First-principles data

transition-state theory on optB88-vdW//r²SCAN+rVV10 predicts that the reaction Hf(NEtMe)4 → C12H31HfN4* + H* (by C-H scission; Hf(NEtMe)4 = tetrakis(ethylmethylamido)hafnium) at a full inhibitor layer of trimethoxy(propyl)silane (bound by Si(nPr)(OMe)3 → SiC6H15O3* + ½ H2; 1.9 per nm²), less one molecule per cell, on clean Ru(0001) surface (in-plane cell area 1.57 nm², pressure of the gas 10 Pa) (remark: not checked against measurements; assumes that the H is carried off; with estimated vibrations) has a log10 of the net rate per site in s⁻¹ at 150 °C, ignoring competing reactions of 0.0, a log10 of the net rate per site in s⁻¹ at 250 °C, ignoring competing reactions of 1.2 and a log10 of the net rate per site in s⁻¹ at 350 °C, ignoring competing reactions of -0.1.